FePt2Pd [Pmmm], on the lattice of FePt2Ni by HSE → density of states within about 0.2 eV of the Fermi level 0.348 states/eV per atom, spin polarisation near the Fermi level -13.07 %, largest spin moment on one atom 3.674 μB
CoRu₃W [Cm, monoclinic], uniaxial [001] strain of -0.5% by GGA-PBEsol → density of states within about 0.2 eV of the Fermi level 0.986 states/eV per atom, energy relative to the unstrained cell 0.362 meV/atom, uniaxial stress, positive in tension -1.612 GPa
MgRu₄Ti₃ [R-3m, rhombohedral], (0001)-plane biaxial strain: -1% by HSE → density of states within about 0.2 eV of the Fermi level 0.522 states/eV per atom, energy relative to the unstrained cell 3.290 meV/atom, mean in-plane stress, positive in tension -3.140 GPa
B₂SeSn₄Te [P-6m2, hexagonal] by HSE12 → density of states within about 0.2 eV of the Fermi level 0.280 states/eV per atom
AgSbTe₂ [Cmmm, orthorhombic] by HSE → density of states within about 0.2 eV of the Fermi level 0.260 states/eV per atom, mean Fermi velocity 8.900 10⁵ m/s
F₂OP₂Sr₂Ti₂ [I4/mmm, tetragonal] by GGA-PBEsol → density of states within about 0.2 eV of the Fermi level 0.420 states/eV per atom, shear modulus (Hill average) 49.15 GPa, Young's modulus (Hill average) 124.2 GPa, elastic constant C11 199.5 GPa, elastic constant C12 81.89 GPa, elastic constant C13 44.95 GPa
Ge₂Ni [I4/mmm, tetragonal] by vdW-DF-cx → density of states within about 0.2 eV of the Fermi level 0.611 states/eV per atom, mean Fermi velocity 5.236 10⁵ m/s
Al₅Cu₃IrNi [Cm, monoclinic] by DFT-LDA → density of states within about 0.2 eV of the Fermi level 0.312 states/eV per atom
V5Ru4Co [P4/mmm], -1.5% biaxial strain in the (001) plane by r²SCAN → density of states within about 0.2 eV of the Fermi level 0.947 states/eV per atom, spin polarisation near the Fermi level 67.80 %, largest spin moment on one atom 1.532 μB, energy relative to the unstrained cell 6.688 meV/atom, mean in-plane stress, positive in tension -5.020 GPa
HfZrTaSe6 [R3] by r²SCAN → density of states within about 0.2 eV of the Fermi level 0.404 states/eV per atom
Sr2RhCoSi2 [P-4m2] by r²SCAN → density of states within about 0.2 eV of the Fermi level 0.479 states/eV per atom
Hg₂MgSSe₂ [P3m1, trigonal] by GGA-PBEsol → density of states within about 0.2 eV of the Fermi level 0.395 states/eV per atom
Hf2GaN [R-3m] by r²SCAN → density of states within about 0.2 eV of the Fermi level 0.345 states/eV per atom, mean Fermi velocity 5.596 10⁵ m/s
Ir₂Si₂Sr [I4/mmm, tetragonal], uniaxial [100] strain of +1.5% by r2SCAN+rVV10 → density of states within about 0.2 eV of the Fermi level 0.244 states/eV per atom
Cr₃FeTa₂ [R-3m, rhombohedral] by LAK → density of states within about 0.2 eV of the Fermi level 0.588 states/eV per atom, spin polarisation near the Fermi level 20.43 %, largest spin moment on one atom 2.652 μB
CrN₅VW₃ [R3m, rhombohedral] by GGA-PBEsol (remark: not the ground state) → density of states within about 0.2 eV of the Fermi level 0.584 states/eV per atom, spin polarisation near the Fermi level 15.26 %, largest spin moment on one atom 2.369 μB